Simulation summary

## hydroxylated m-HfO2(-111) with 2.3 terminal and 2.3 bridging OH groups per nm², band of the antisymmetric Hf-O stretch of O bonded to three Hf (mixed with the antisymmetric Hf-O stretch of O bonded to two Hf; one mode per cell) at the reacting site after the step O-H* + O-HfCl3* → (O)2HfCl2* + HCl (earlier: HfCl4 binds at O-H and loses Cl as HCl), 1.3 nm² cell
rev-vdW-DF2 results
remark: the product may have lower forms
mean length of the stretching bonds: 1.963 Å

## (101) surface of α-cristobalite SiO2 with 4.9 Q³ silanols/nm², band of the O-H stretch of weakly hydrogen-bonded OH bonded to Si (4 modes per cell), 1.6 nm² cell
r²SCAN+rVV10 results
mean length of the stretching bonds: 0.969 Å
Cartesian force constant between the bond's two atoms (along the bond): 47.0 eV/Å²
hydrogen-bond length from H to O: 2.29 Å

## hydrogen-terminated silicon (100)-(2×1) with one hydrogen atom at each end of every dimer, band of the symmetric C-H stretch of CH3 bonded to C (one mode per cell) at the reacting site after the step Si-H* + Si(nPr)(OMe)3 → Si-Si(nPr)(OMe)2* + MeOH, 1.2 nm² cell
rev-vdW-DF2 results
remark: the product may have lower forms
mean length of the stretching bonds: 1.103 Å

## β-Si3N4(0001) surface terminated with 6.0 NH2 and 6.0 NH per nm², band of the N-H stretch of hydrogen-bonded NH2 bonded to two Si (the lower in wavenumber of 2 such; one mode per cell) at the reacting site before the step N-MoF5* + NH3 → N-MoF4(NH2)* + HF (earlier: MoF6 binds at N-H and loses F as HF; one surface proton had also moved), 1.5 nm² cell
r²SCAN+rVV10 results
mean length of the stretching bonds: 1.049 Å
Cartesian force constant between the bond's two atoms (along the bond): 28.6 eV/Å²
hydrogen-bond length from H to N: 1.95 Å

## hydroxyl-covered (0001) face of alpha-Al2O3 with 15.3 bridged OH groups/nm², band of the Al-O stretch of OH bonded to two Al (3 modes per cell) at the reacting site after the step O-H* + Hf(MeCp)2Me(OMe) → O-Hf(MeCp)2(OMe)* + CH4, 1.4 nm² cell
r²SCAN+rVV10 results
remark: the product may have lower forms
mean length of the stretching bonds: 1.791 Å
Cartesian force constant between the bond's two atoms (along the bond): 12.5 eV/Å²
share of the named motion in the band: 33 %